a free-standing GeO$_2$(001) thin film (rutile, P42/mnm, 6 cation layers) (before adsorption) was studied in PBEsol on r²SCAN+rVV10 geometries (remark: not checked against measurements), where its surface energy (mean of both faces) equals 2.1 J/m^2, its total energy minus that of the bulk rutile (P42/mnm) phase equals 840.1 meV per cation and its vacuum-level difference ΔE$_{vac}$ between the two sides (absolute value) equals 0.00 eV.
Within r²SCAN+rVV10, SiMe4 adsorbed on bare Cu(111) (coverage 1.14 per nm², intact) is found to have an adsorbate net charge from Bader analysis of -0.04 e and a work function shift upon adsorption of -0.44 eV.
Within RPBE//rev-vdW-DF2, CO adsorbed on Rh(211) precovered with 7.5 O per nm² (1.07 nm² cell) (remark: the same calculation in rev-vdW-DF2 missed its lab check on clean surfaces) is found to have an adsorption energy E$_{ads}$ (negative = bound) of -1.21 eV and an adsorption energy relative to that on the clean surface (positive = destabilized) of 0.54 eV.
Interstitial Ti (Ti$_{i}$) in HfZrO$_4$ (Cmmm) was studied in DD-RSH-CAM (remark: a lower state may be missing; this method missed its lab check on levels), where its 300 K emission peak width (FWHM) for capture of a VBM hole by the +3 charge state equals 0.78 eV.
Within r²SCAN+rVV10, one Ti adatom on unsupported graphene with a four-atom hole (a C and its three first neighbours) whose 6 dangling bonds are each passivated by one H (at the global minimum of the potential energy surface) is found to have a distance of the atom from the monolayer mid-plane of 0.43 Å, a Bader charge of Ti of 1.23 e, a m$_{Hirshfeld}$(Ti) of 1.83 Bohr magnetons, a total spin magnetic moment of 2 Bohr magnetons and a d$_{min}$(Ti–C) of 2.19 Å.
Within r²SCAN+rVV10, monoclinic (P21/c) HfO2 with La on 3.12% of the cation sites and Nb on 3.12% of the cation sites (stress-free, one quasi-random Hf30LaNbO64 cell) is found to have an effective coordination number of oxygen of 3.4 and a mean bond length at O sites of 2.128 Å.
Within ωB97M-V/C-PCM//B3LYP-D4, the Si(GeH$_3$)(OH)$_2$-H + HO$_2$⁻ reaction (Si-H oxidation in water, cluster model of SiGe) (1 M etchant, +3 explicit H2O, multi-step oxidation) (remark: this method missed its lab check; the change with temperature is unreliable) is found to have a log10 of the Eyring rate constant per bond (s⁻¹) at 80 °C and 1 M etchant of 4.1.
the gas-phase dissociative electron attachment e⁻ + ZnMe(O2CH) → Zn(O2CH)⁻ (rearranged) + CH3 was studied in ωB97M-V//ωB97X-D3(BJ) (remark: not checked against measurements), where its thermochemical threshold at 0 K equals 1.20 eV.
the gas-phase dissociative electron attachment e⁻ + 1,3,5-C6H3F3 → C6H2F3⁻ (SMILES Fc1[c]c(F)cc(F)c1) + H (parent molecule: 1,3,5-trifluorobenzene) was studied in ωB97M-V//ωB97X-D3(BJ) (remark: not checked against measurements), where its thermochemical threshold at 0 K equals 2.44 eV.
Within PBE0-D3(BJ)/SMD//B3LYP-D4, the aqueous oxidation of the Si-Si bond of SiF-Si under the dimer of a nine-atom cage cut from Si(100) and capped with H (a cluster model of silicon) by peracetic acid (1 M etchant, +3 explicit H2O, multi-step oxidation) (remark: this method missed its lab check; the change with temperature is unreliable) is found to have a log10 of the Eyring rate constant per bond (s⁻¹) at 80 °C and 1 M etchant of 1.3.
A surface Mo atom (bonded to 2 O and 10 Mo, and to F of the adsorbate; 1.1 Å below the adsorbate-free surface's top heavy atom; one of 2 alike) beside reacted XeF2 (split into Xe (with no bond to the surface) and 2 × F (on Mo)) on Mo(110), with half a layer of O in threefold hollows (2×1) (coverage 0.89 per nm²) was studied in r²SCAN+rVV10 (remark: other products may be lower), where its shortest Mo–O bond length equals 2.03 Å, its largest bond length d(Mo–O) equals 2.06 Å, its lower end of the Mo–Mo bond-length range equals 2.68 Å, its longest Mo-Mo bond distance equals 3.21 Å and its molybdenum–fluorine bond distance to the adsorbate equals 2.28 Å.
wurtzite AlN with B on 12.5% of the cation sites and La on 12.5% of the cation sites (stress-free, one quasi-random Al36B6La6N48 cell) was studied in DFT-r2SCAN (remark: the same calculation in r2SCAN+rVV10 missed its lab check), where its kt² equals 6.8 %.
Within ωB97M-V/C-PCM//B3LYP-D4, aqueous-phase scission of the germanium–silicon bond in Ge(SiH$_3$)$_2$F-SiH$_3$ (a molecular model for SiGe) by the HF$_2$⁻ ion (3 additional explicit water molecules, 1 M etchant, direct pathway without adduct formation) (remark: this method missed its lab check; ωB97M-V's barriers for Ge and SiGe are far above those from measured etch rates) is found to have a Gibbs free energy barrier at 25 °C (largest rise from the reactants or any preceding minimum) of 153.8 kJ mol⁻¹ and a log10 of the Eyring rate constant per bond (s⁻¹) at 25 °C and 1 M etchant of -14.2.
SiH2(CH3)2 adsorbed on Co(0001) was studied in r²SCAN+rVV10//rev-vdW-DF2 (remark: the same calculation in rev-vdW-DF2 missed its lab check; some starts fell apart, so it may be short-lived), where its adsorption energy E$_{ads}$ (negative = bound) equals -0.36 eV and its energy of formation from CH$_4$(g), SiH$_4$(g) and H$_2$(g) equals 0.14 eV.
the oxidation of the Si–Si bond in the silicon cluster model SiH$_2$F–SiH$_3$ by aqueous peracetic acid (1 M etchant, +3 explicit H2O, multi-step oxidation) was studied in r²SCAN-D4/SMD//B3LYP-D4 (remark: this method missed its lab check; the change with temperature is unreliable), where its log10 of the Eyring rate constant per bond (s⁻¹) at 80 °C and 1 M etchant equals 7.2.
Within scalar-relativistic Hartree-Fock, the Ca–Lu pair (neutral atoms, isolated) (lowest electronic state found, relative to the separated-atom limit) (remark: not checked against measurements) is found to have an interaction energy at a separation of 0.3 Å of 8147.2 eV, an interaction energy at a separation of 0.35 Å of 5423.0 eV, an interaction energy at a separation of 0.4 Å of 3725.6 eV, an interaction energy at a separation of 0.45 Å of 2597.0 eV, an interaction energy at a separation of 0.5 Å of 1848.9 eV and an interaction energy at a separation of 0.6 Å of 1009.7 eV.
Within ωB97M-V//r²SCAN+rVV10, the reaction [C11H19O2]* + Ru(tmm)(CO)3 → [C11H19O2]Ru(tmm)(CO)2* + CO (Ru(tmm)(CO)3 = tricarbonyl(trimethylenemethane)ruthenium) at a full inhibitor layer of 2,2,6,6-tetramethyl-3,5-heptanedione (enol) (bound by Hthd + NH2* → C11H19O2* + NH3; 1.7 per nm²), less one molecule per cell, on amorphous Si$_3$N$_4$ with 4.3×10¹⁴ cm⁻² NH$_2$ and 4.3×10¹⁴ cm⁻² NH (1.16 nm² supercell) (remark: not checked against measurements; its edge-sharing tetrahedra may be unusually reactive; one patch of a glass that a learned potential made; the reference layer relaxed to a lower form; the slab has a lower form) is found to have a reaction energy from the separated reactants to the adsorbed products of 0.90 eV and a reaction energy to the fully separated products, referenced to the separated reactants of 0.91 eV.
Within r²SCAN+rVV10, Pca2₁ HfO$_2$ with 12.5% Ti on the cation sites ((111)-oriented film at +2% biaxial strain, single Hf$_{28}$Ti$_4$O$_{64}$ special quasirandom structure) is found to have a theoretical density of 9.647 g/cm³ and an effective polar optical phonon frequency of 251 1/cm.
[VOF(OH)(H$_2$O)$_3$]+ in water (singlet with a distorted octahedral ligand arrangement) was studied in ωB97M-V/SMD//B3LYP-D4 with no outer waters, where its Wiberg bond order of the V–F bond equals 0.73, its WBI(V–O$_{oxo}$) equals 2.17, its V–hydroxido Wiberg BO equals 1.09, its smallest Wiberg bond order among the V–OH2 bonds equals 0.16 and its V–H₂O Wiberg bond order (highest value) equals 0.32.
Within DFT-PBEsol, the band of the antisymmetric deformation of CH3 bonded to N (4 modes per cell) at the reacting site after the step SiMe3(NMe2) → SiMe3* + NMe2* on bare buckled-dimer Si(100)-p(2×2) surface (cell area 1.2 nm²) (remark: not checked against measurements; the product may have lower forms) is found to have an infrared intensity per cell for polarization perpendicular to the surface of 7.1 km/mol.
Within optB88-vdW//r²SCAN+rVV10, Mo(CO)6 adsorbed on a full inhibitor layer of trichloro(propyl)silane (bound by Si(nPr)Cl3 + H* → SiC3H7Cl2* + HCl; 2.7 per nm²), less one molecule per cell, on amorphous Al2O3 with 7.2 OH per nm² (1.11 nm² cell) (remark: not checked against measurements; one patch of a glass that a learned potential made; the slab has a lower form) is found to have a molecular ΔE$_{ads}$ (negative for binding) of -1.04 eV.
Al on Zn's site next to interstitial O in InGaZnO4 (P2/m) (Ga and Zn ordered in rows, charge 0, spin 1/2, about C1 symmetry, nucleus: O with 1 Al at 1.79 Å, 1 Ga at 1.82 Å and 1 O at 2.05 Å, part of the defect and with the most spin) was studied in PBEsol on HSE06 geometries (remark: this charge is never the stable one), where its ¹⁷O A$_{iso}$ equals -43.4 MHz, its oxygen-17 anisotropic hyperfine constant b, defined by A∥ = a + 2b equals -76.8 MHz, its ¹⁷O C$_Q$ equals -7.24 MHz and its local spin population from Voronoi analysis equals 0.473 electrons.
Within r²SCAN + Landauer transport, Cl at the (11-21)[1-100] symmetric tilt grain boundary in hcp Ru (substituting for Ru, 1.19 solute atoms per nm²) (remark: this method missed its lab check on pure metals' clean boundaries) is found to have a segregation-induced change in GB specific resistance of 0.107 fΩ m², an AR of 0.503 fΩ m², an average probability of electron reflection of 44.1 % and a Landauer conductance per unit area of 0.8766 ×10¹⁵ S/m².
Within ωB97X-D3(BJ), the transition state for the gas-phase protolysis reaction MoO$_2$F$_2$ + HCl → MoO$_2$ClF + HF (along the singlet reaction coordinate) is found to have an absolute value of the imaginary frequency of 547 1/cm and a Σq_Hirshfeld (atoms of reactant 1) of -0.04 e.
Within r²SCAN-D4//ωB97X-D3(BJ), the reaction AsO$_2$H(g) + e⁻ → AsO$_2$⁻(g) + H(g) (remark: not checked against measurements) is found to have a thermochemical threshold at 0 K of -1.00 eV.
The reaction Hf(CF3COO)* + 3 F* → Hf vacancy + HfF3(CF3COO)(g) at a top Hf atom (originally bonded to 6 F) on HfF$_4$ surface with (100) orientation (1.52 nm² surface cell) was studied in HSE06-D3(BJ)//r²SCAN+rVV10 (remark: not checked against measurements), where its energy to desorb the etch product equals 3.58 eV.
Within DFT (LDA), wurtzite AlN alloyed with B and Gd at 4.17% and 4.17% of the cation sites, respectively (σ = 0, single SQS configuration, Al$_{44}$B$_2$Gd$_2$N$_{48}$) (remark: the same calculation in r2SCAN+rVV10 missed its lab check) is found to have an ε$_∞$,⊥ of 4.71 and an ε$_{zz}$^∞ (z ∥ c) of 4.88.
gaseous Ti(NH2) (name: amidotitanium) was studied in ωB97X-D3(BJ), where its ZPVE equals 0.636 eV.
Within DFT-PBEsol, silicon replacing nickel at a Σ5 (310)[001] symmetrical tilt boundary in CsCl-structured NiAl (areal solute density 1.29 atoms/nm²) (remark: not checked against measurements) is found to have an energy of segregation from the same kind of site in bulk NiAl to the most stable site (negative if bound) of -1.48 eV.
Within B2GP-PLYP-D3(BJ)//ωB97X-D3(BJ), the polar dissociation of an isolated SnOBr$_2$ molecule to SnBr$_2$⁺ and O⁻ by electron impact (remark: not checked against measurements) is found to have a thermochemical threshold at 0 K of 10.49 eV.
an isolated pair of neutral V and Se atoms (lowest electronic state found, relative to the separate atoms) was studied in scalar-relativistic ωB97M-V (remark: not checked against measurements), where its interaction energy at a separation of 0.6 Å equals 728.1 eV, its interaction energy at a separation of 0.7 Å equals 442.8 eV, its interaction energy at a separation of 0.8 Å equals 279.1 eV, its interaction energy at a separation of 0.9 Å equals 176.4 eV, its interaction energy at a separation of 1 Å equals 111.7 eV and its interaction energy at a separation of 1.1 Å equals 70.60 eV.
Within ωB97X-D3(BJ), gaseous AuCl⁻ (doublet, anion of: gold monochloride) is found to have an Au–Cl interatomic distance of 2.418 Å.